r2SCAN gives RbKH2Cl4 (I422) a principal EFG component Vzz at the Cl site of 12.4 ×10²¹ V/m², a ηQ(Cl) of 0.09, a Cl quadrupolar coupling constant CQ (absolute value) of 24.5 MHz and a frequency of the uppermost Cl NQR line of 12.3 MHz.
r²SCAN+rVV10 gives C5H3NOS (P21/c) a conduction-band density-of-states effective mass of 12 m₀, a Nc at room temperature of 9.9e+20 cm⁻³, an energy separation between the two lowest conduction bands of 0.00 eV, a mh* of 9.9 m₀, a hole DOS effective mass of 10 m₀ and a valence band effective density of states Nv at room temperature of 8.4e+20 cm⁻³.
r2SCAN gives B20 CoSi (P213) an ε1 at 633 nm of 10 and an imaginary part of the dielectric constant at a wavelength of 633 nm of 13.
r²SCAN+rVV10 predicts that Y₆As₃TeSe₂ (No. 12) has a principal EFG component Vzz at the Te site of 1.76 ×10²¹ V/m², a ηQ(Te) of 0.08, a principal EFG component Vzz at the Se site of -0.46 ×10²¹ V/m² and a ηQ(Se) of 0.97.
r2SCAN predicts that PdNb₂Ti₅ (No. 139) has a Pd quadrupolar coupling constant CQ (absolute value) of 13.8 MHz and a frequency of the uppermost Pd NQR line of 4.15 MHz.
r2SCAN gives Cu₂ScSi (No. 63) a principal EFG component Vzz at the Sc site of 1.64 ×10²¹ V/m², a ηQ(Sc) of 0.44, a Sc quadrupolar coupling constant CQ (absolute value) of 8.72 MHz, a frequency of the uppermost Sc NQR line of 1.83 MHz, a principal EFG component Vzz at the Cu site of 2.13 ×10²¹ V/m² and a ηQ(Cu) of 0.99.
r2SCAN gives DyPtGa (Pnma) (remark: metallic, and in good metals electrons carry most of the heat) an electronic thermal conductivity from the Wiedemann–Franz law at room temperature of 21 W/mK, a K/G of 3.66, a longitudinal sound velocity vL of 3.73 km s⁻¹, a transverse acoustic velocity of 1.67 km s⁻¹, an average sound velocity of 1.88 km s⁻¹, a Debye temperature θD of 209 K and a minimum lattice thermal conductivity of 0.55 W/mK.
r²SCAN+rVV10 predicts that Np₂KCs₃Se₆ (No. 12) has a centroid of the occupied Np 5f PDOS (E_VBM = 0) of -0.87 eV, a per-atom electron population of the occupied Se(4p) states of 4.8 and a centroid of the occupied Se 4p PDOS (E_VBM = 0) of -1.53 eV.